DFT results

ZrₓHf₁₋ₓO₂ (x = 0.375) in P2₁/c, no. 14, random substitutional alloy / r2SCAN / V/N 11.6 Å³ per atom
MgTi₄N₅ in Immm, no. 71 / r2SCAN / V/N 9.5 Å³ per atom
Co3Bi2S2 in C2/m / r2SCAN+rVV10 / V/N 17.7 Å³ per atom
struvite-type TlMgAsO₄·6H₂O / r2SCAN+rVV10 / V/N 9.6 Å³ per atom